Mg2H2O3 (space group P-3m1, no. 164), point defect V_H (q = 0), 28-atom cell, from the pure elements; r2SCAN (remark: doubtful: it includes the strain energy of another functional's geometry); formation energy E_f: 2.7 eV